crystal  space group  theory  lowest Γ-point phonon frequency excluding acoustic modes (imaginary reported as negative) [cm^-1]
cubic intermetallic ZnCu7  Fm-3m, cubic  GGA-PBEsol  107.5
HfMnCoPt  Pmmm  GGA-PBEsol  114.8